DFT results

We ran RPBE on r2SCAN geometries on substitutional aluminum on an copper site in a-Cu50Zr50 (mean over sites) (remark: the same calculation in r2SCAN missed its lab check; a learned potential made the glass; some hops end in hardly any well; only 1 site gave a value; sites were chosen for an easy hop of the host's atom) and found that its activation energy of the vacancy hop relative to Cu's own (barrier difference less binding) is -0.31 eV. When substitutional iridium on an copper site in a-Cu50Ta50 (mean over sites) is calculated with r2SCAN (remark: this method missed its lab check; a learned potential made the glass; only 2 sites gave a value; sites were chosen for an easy hop of the host's atom), the activation energy of the vacancy hop relative to Cu's own (barrier difference less binding) is 0.14 eV. When substitutional rhodium on an copper site in a-Cu50Zr50 (mean over sites) is calculated with RPBE on r2SCAN geometries (remark: the same calculation in r2SCAN missed its lab check; a learned potential made the glass; some hops end in hardly any well; sites were chosen for an easy hop of the host's atom), the activation energy of the vacancy hop relative to Cu's own (barrier difference less binding) is -0.06 eV. When substitutional silver on an copper site in a-Cu50Zr50 (mean over sites) is calculated with PBEsol on r2SCAN geometries (remark: the same calculation in r2SCAN missed its lab check; a learned potential made the glass; only 1 site gave a value; sites were chosen for an easy hop of the host's atom), the activation energy of the vacancy hop relative to Cu's own (barrier difference less binding) is -0.22 eV.